{"compound": "Cr₃C(011) (Pnma) deposited on HfGe₂(010) (Cmcm)", "method": "r²SCAN+rVV10", "work of separation [J/m²]": 4.05, "shortest distance across [Å]": 2.20, "contact potential [eV]": 0.779}
{"compound": "ScAl₃N₄(010) (Cm) [wurtzite (11-20)] deposited on SiSe₂(100) (Ibam)", "method": "r²SCAN+rVV10", "work of separation [J/m²]": 0.315, "shortest distance across [Å]": 2.72, "interface dipole [eV]": 0.180}
{"compound": "Ibam Ti6Ge5(010) on C2/m As2Te3(100)", "method": "r²SCAN+rVV10 with HSE06 band edges", "remark": "this method failed a lab check: a barrier's change between two metals on one substrate", "electron barrier [eV]": 0.644, "hole barrier [eV]": 0.0212}
{"compound": "GdSi₂ on top of Ge(111)", "method": "DFT (r2SCAN)", "interface energy [J/m²]": -0.244}
{"compound": "P63mc AlN(0001)A on P-6m2 GaSe(0001)", "method": "r²SCAN+rVV10 with HSE06 band edges", "valence offset (film less substrate) [eV]": -2.93, "conduction offset (film less substrate) [eV]": 0.932}
{"compound": "WS₂(0001) (P6₃/mmc)/InBr(010) (Cmcm)", "method": "r²SCAN+rVV10 with HSE06 band edges", "valence offset (film less substrate) [eV]": -0.767, "conduction offset (film less substrate) [eV]": -0.569}
{"compound": "Tc impurity in Ni at T = 600 K", "method": "DFT (r2SCAN)", "free energy of segregation to grain boundaries [eV]": -0.197, "segregation energy at the deepest site [eV]": -0.314, "volume added per dissolved atom [Å³]": 4.16}
{"compound": "CuAl(001) (C2/m) on a Ca₃PN(110) (Pm3̄m) substrate", "method": "r²SCAN+rVV10 with HSE06 band edges", "remark": "this method failed a lab check: a barrier's change between two metals on one substrate", "electron barrier [eV]": 1.33, "hole barrier [eV]": 0.290}
{"compound": "Pnma La2TiO5(001) on I-42d CuGaS2(110)", "method": "r²SCAN+rVV10 with HSE06 band edges", "valence offset (film less substrate) [eV]": -2.49, "conduction offset (film less substrate) [eV]": 0.418}
{"compound": "Tl₂O(0001) (R3̄m) deposited on CdAs₂(100) (I4₁22)", "method": "r²SCAN+rVV10", "work of separation [J/m²]": 0.416, "shortest distance across [Å]": 2.98, "interface dipole [eV]": -0.284}
{"compound": "In(101)/Hf-terminated SrHfO₃(010) (orthorhombic perovskite structure) interface", "method": "r²SCAN+rVV10", "remark": "this method failed a lab check: a work of adhesion's change between two substrates", "work of separation [J/m²]": 0.710, "work of adhesion (at most twice the metal's surface energy) [J/m²]": 0.706, "contact angle [degrees]": 68.5}
{"compound": "TaGa", "space_group": "P4/mmm", "method": "DFT (r2SCAN)", "formation energy [eV/atom]": -0.15}
{"compound": "Bi(0001)–ML WSe₂ interface", "method": "r²SCAN+rVV10 with HSE06 band edges", "remark": "this method failed a lab check: a barrier's change between two contacts, against spectra", "electron barrier [eV]": 0.439, "hole barrier [eV]": 1.31}
{"compound": "LaSi on top of Ga₂AsP(110)", "method": "r²SCAN with HSE06 band edges", "remark": "this method failed a lab check: a barrier's change between two contacts on one III–V crystal; this method failed a lab check: a barrier's change between two nitrides or other such compounds on Si or Ge", "electron barrier [eV]": 0.970, "hole barrier [eV]": 0.838}
{"compound": "Na₂O(111) (Fm3̄m)/MgTi₂O₅(001) (Cmcm)", "method": "r²SCAN+rVV10 with HSE06 band edges", "valence offset (film less substrate) [eV]": 0.178, "conduction offset (film less substrate) [eV]": -0.680}
{"compound": "Sn(100) (I4₁/amd) deposited on Y₄C₅(010) (Pbam)", "method": "r²SCAN+rVV10", "work of separation [J/m²]": 1.88, "shortest distance across [Å]": 2.27, "contact potential [eV]": 0.968}
{"compound": "MoTe₂(0001) (P6₃/mmc)/Na₂S(111) (Fm3̄m)", "method": "r²SCAN+rVV10 with HSE06 band edges", "valence offset (film less substrate) [eV]": 0.221, "conduction offset (film less substrate) [eV]": -2.16}
{"compound": "Ni₃P(100) (I4̄) deposited on TiN(100) (Fm3̄m), lattice match 2", "method": "r²SCAN+rVV10", "work of separation [J/m²]": 2.61, "shortest distance across [Å]": 1.88, "contact potential [eV]": 2.04}
{"compound": "GaAs/GaAs0.9375Sb0.0625 on GaAs0.9375Sb0.0625(001)", "method": "HSE06 + SOC", "electron barrier from the first layer into the second [eV]": -0.0570, "hole barrier from the first layer into the second [eV]": -0.0707, "calculated first layer's gap [eV]": 1.23, "calculated second layer's gap [eV]": 1.11}
{"compound": "P-3m1 AgScSe2(0001) on Fd-3m Ge(100), fit 2", "method": "r²SCAN+rVV10", "shortest distance across [Å]": 2.56, "interface dipole [eV]": -0.885}
{"compound": "P41212 TeO2(100) on I-42m Zr3GeO8(001)", "method": "r²SCAN+rVV10 with HSE06 band edges", "valence offset (film less substrate) [eV]": 1.72, "conduction offset (film less substrate) [eV]": 0.130}
{"compound": "Td-MoTe₂–ML InSe interface", "method": "r²SCAN+rVV10", "unrelaxed work of separation [J/m²]": 0.226, "spacing [Å]": 3.46, "work function of the contact [eV]": 4.82, "change of vacuum level on adding the sheet [eV]": 0.0405}
{"compound": "BaF₂(110) (Fm3̄m) deposited on CaSe(100) (Fm3̄m), lattice match 2", "method": "r²SCAN+rVV10", "work of separation [J/m²]": 0.547, "shortest distance across [Å]": 2.20, "interface dipole [eV]": -1.63}
{"compound": "WC(101̄0) (P6̄m2) deposited on La₂O₂Te(103) (I4/mmm)", "method": "r²SCAN+rVV10", "shortest distance across [Å]": 1.43, "interface dipole [eV]": 2.03}
{"compound": "YP(100) (Fm3̄m) deposited on KLaTe₂(112̄0) (R3̄m), lattice match 2", "method": "r²SCAN+rVV10", "shortest distance across [Å]": 3.11, "interface dipole [eV]": 0.321}
{"compound": "Ni(001)/In₂O₃(112̄0) (corundum structure) interface", "method": "r²SCAN+rVV10 with HSE06 band edges", "electron barrier [eV]": -0.553}
{"compound": "GaAs(110) (F4̄3m) deposited on Bi₂Al₄O₉(010) (Pbam)", "method": "r²SCAN+rVV10", "work of separation [J/m²]": 0.433, "shortest distance across [Å]": 1.92, "interface dipole [eV]": 1.27}
{"compound": "vertical PtSeS/Mo₀.₅W₀.₅S₂ heterostructure of monolayers", "method": "r²SCAN+rVV10 with HSE06 band edges", "remark": "this method failed a lab check: barrier for holes", "hole barrier from the lower sheet into the upper [eV]": 0.649}
{"compound": "Cu(111) (Fm3̄m) deposited on BeO₂H₂(101) (P2₁2₁2₁)", "method": "r²SCAN+rVV10", "remark": "this method failed a lab check: work of separation", "work of separation [J/m²]": 0.508}
{"compound": "Immm Rb2PtS2(011) on Fd-3m Ge(111)", "method": "r²SCAN+rVV10 with HSE06 band edges", "valence offset (film less substrate) [eV]": -0.792, "conduction offset (film less substrate) [eV]": 0.947}
{"compound": "Fm-3m Al(111) on R-3m RbNdS2(0001)", "method": "r²SCAN+rVV10", "remark": "this method failed a lab check: work of separation", "work of separation [J/m²]": 0.223}
{"compound": "Li₃TaO₄(001) (C2/c) deposited on RbN₃(001) (I4/mcm)", "method": "r²SCAN+rVV10", "work of separation [J/m²]": 0.580, "shortest distance across [Å]": 2.15, "interface dipole [eV]": 3.05}